Simulation summary

compound & symmetry & case & functional & average screening contribution to the Zr 3d5/2 shift [eV] \\
\hline
HfZr$_{2}$N & Cmc2$_{1}$ & element: Zr & r2SCAN meta-GGA & 0.15 \\